DFT results

compound; space group; theory; ΔH_f [eV atom⁻¹]
Ba2P7Cl; P2_1/m, #11; HSE06; -0.93
BaSmAl4; F-43m; r²SCAN; -0.34
thallium vanadium oxide TlV4O8; Cm, #8; r²SCAN+U; -2.32
orthorhombic ScRuSi; -; PBEsol; -0.92
iron vanadium molybdenum oxide FeVMoO7; P-1, #2; r²SCAN+U+rVV10; -1.97
strontium calcium oxide Sr3CaO4; Imm2, #44; r²SCAN; -2.92
barium magnesium oxide BaMg5O6; C2/m, #12; r²SCAN; -2.65
CaMoN2; P63/mmc; r²SCAN; -1.08